Crystal, Case, Method, Remark, Result
aminated monoclinic HfO2(001) surface with 3.8 NH2 and 3.8 OH groups per nm² (all in bridging sites), "reaction N-H* + MoO2Cl2 → N-MoO2Cl* + HCl, 10 Pa gas pressure, 1.06 nm² cell", transition-state theory on rev-vdW-DF2//r2SCAN+rVV10, not checked against measurements; the slab has a lower form, Arrhenius-form activation energy for release of the gaseous product from the surface at 250 °C 0.47 eV; log10 of the desorption rate constant of the gaseous product in s⁻¹ at 250 °C 11.1
amorphous SiO2 with 4.1 OH/nm², "reaction O-H* + TiBr4 → O-TiBr3* + HBr at a full inhibitor layer of (dimethylamino)trimethylsilane (bound by SiMe3(NMe2) + H* → SiC3H9* + C2H7N; 2.8 per nm²), less one molecule per cell,, 10 Pa gas pressure, 1.45 nm² cell", transition-state theory on optB88-vdW//r2SCAN+rVV10, not checked against measurements; one patch of a glass that a learned potential made; the slab has a lower form; with estimated vibrations, "log10 of the site-normalised net rate (s⁻¹) at 250 °C, parallel reactions not considered -1.1; log10 of the site-normalised net rate (s⁻¹) at 400 °C, parallel reactions not considered -0.9; log10 of the site-normalised net rate (s⁻¹) at 550 °C, parallel reactions not considered -0.8"
bare TiN(100) surface, "bis(ethylcyclopentadienyl)manganese adsorbed, slab cell with a surface area of 1.16 nm²", r2SCAN+rVV10, crowded by its periodic images; the adsorbed molecule has a nearly broken bond, "change in the surface-normal dipole moment per cell on adsorption, positive if its positive end is on the vacuum side -0.22 e Å; work function change ΔΦ on adsorption 0.32 eV; zero-point energy (ZPE) contribution to the adsorption energy 0.00 eV; ΔS_ads^harm at 250 °C, 1 bar -234 J/(mol K)"
bare Ru(0001), "reaction Ru(cymene)(chd) → C16H21Ru* + H* (by C-H scission; Ru(cymene)(chd) = (1,3-cyclohexadiene)(p-cymene)ruthenium) at a full inhibitor layer of bis(dimethylamino)dimethylsilane (bound by SiMe2(NMe2)2 → SiC6H17N2* + ½ H2; 1.9 per nm²), less one molecule per cell,, 1.57 nm² cell, gas at 10 Pa", transition-state theory on rev-vdW-DF2//r2SCAN+rVV10, "not checked against measurements; from a constrained structure, not a true saddle; the top may be a constrained point on the way into the layer; with estimated vibrations", activation energy for reaction out of the adsorbed state from the Arrhenius equation at 250 °C 0.86 eV; log10[k(250 °C)/s⁻¹] for the adsorbed precursor state reacting 4.0; log10 of the reaction probability at 250 °C -4.4